Simulation summary

amorphous oxide of In and Zn in the atomic ratio 2:1, O atom (bonded to 4 In; 2.39 Å from the defect) at an O vacancy holding two H (charge +2; as one H on metal and a hydroxyl; the missing O was bonded to 4 In; nearest metals In at 1.9 Å, In at 2.0 Å, In at 2.4 Å, In at 2.6 Å and In at 3.3 Å) by r2SCAN (remark: not checked against measurements; a learned potential made the glass; includes a lasting rearrangement of the glass; without the cell's charged background, about 0.2 eV higher per unit of positive charge; with the core hole its sign may differ) => initial-state O 1s binding-energy shift (relative to its element's mean in the defect-free film) 0.47 eV, initial-state O 1s binding-energy shift (relative to the same atom without the defect) 0.49 eV
amorphous oxide of In and Ga in the atomic ratio 1:5, O atom (bonded to 4 Ga; 3.22 Å from the defect) at interstitial H (charge -1; as a hydroxyl; nearest metals Ga at 2.6 Å, In at 2.7 Å, Ga at 2.8 Å, Ga at 3.1 Å and Ga at 3.2 Å) by r2SCAN (remark: not checked against measurements; a learned potential made the glass; metals trap two of the electrons, and in HSE06 such forms are almost never as stable as charge +1; includes a lasting rearrangement of the glass; without the cell's charged background, about 0.2 eV higher per unit of positive charge; with the core hole its sign may differ) => initial-state O 1s binding-energy shift (relative to its element's mean in the defect-free film) -0.07 eV, initial-state O 1s binding-energy shift (relative to the same atom without the defect) 0.15 eV
amorphous Ga2O3, O atom (neighbours Ga at 1.85 Å (which has 5 O), Ga at 1.89 Å (5 O), Ga at 1.97 Å (4 O); 2.64 Å from the defect) at interstitial H (charge -1; as H on metal; nearest metals Ga at 1.6 Å, Ga at 2.5 Å, Ga at 3.0 Å, Ga at 3.2 Å and Ga at 3.3 Å) by r2SCAN (remark: not checked against measurements; a learned potential made the glass; usually not the lowest form at this charge; includes a lasting rearrangement of the glass; without the cell's charged background, about 0.2 eV higher per unit of positive charge; with the core hole its sign may differ) => initial-state O 1s binding-energy shift (relative to its element's mean in the defect-free film) -0.53 eV, initial-state O 1s binding-energy shift (relative to the same atom without the defect) -0.65 eV
amorphous oxide of Ga and Zn in the atomic ratio 5:1, O atom (bonded to 2 Ga and 1 Zn; 2.90 Å from the defect) at an O vacancy (charge +2; the missing O was bonded to 3 Ga; nearest metals Ga at 1.9 Å, Ga at 2.6 Å, Ga at 2.8 Å, Ga at 3.0 Å and Ga at 3.0 Å) by r2SCAN (remark: not checked against measurements; a learned potential made the glass; includes a lasting rearrangement of the glass; without the cell's charged background, about 0.2 eV higher per unit of positive charge; with the core hole its sign may differ) => initial-state O 1s binding-energy shift (relative to its element's mean in the defect-free film) 0.02 eV, initial-state O 1s binding-energy shift (relative to the same atom without the defect) 0.31 eV